Tellurium incorporated on the astatine sublattice (22-fold site) in monoclinic BaH₂At (Cm, monoclinic) (substituted fraction x = 1/8) was studied in PBEsol, where its average nearest-neighbor distance at the 22-coordinate dopant site equals 3.822 Å and its change in average atomic volume equals -5.391 %.